First-principles data

With PBEsol on HSE06 geometries, we obtain for Ga-site vanadium in cubic GaAs (charge -1, spin 3/2, about C3v symmetry, nucleus: As with 3 Ga at 2.42 to 2.44 Å and 1 V at 2.51 Å, 2.51 Å from the atom with the most spin, mean of 3 alike) a ⁷⁵As nuclear quadrupole coupling constant of -80.5 MHz and a spin-up minus spin-down electron count in the atom's Voronoi cell of -0.004 electrons.